* MgSb2Te2Se2 (space group R-3m), temperature: 600, bands: hse06, carriers: electrons, doping: 19: AMSET without the carriers' screening of phonons (r2SCAN's bands fitted to HSE06's, with spin-orbit coupling) S (AMSET, ne = 10¹⁹ cm⁻³, T = 600 K) -217 uV/K, AMSET power factor at 600 K and optimal electron doping 21.9 μW/(cm K²), AMSET power factor at 600 K and optimal electron doping along the most favourable axis 26.9 μW/(cm K²), n-type power factor anisotropy at 600 K (AMSET, best-axis peak over worst-axis value at the same doping) 1.2, zT_max (n-type, 600 K, assumed κ_lat) 0.41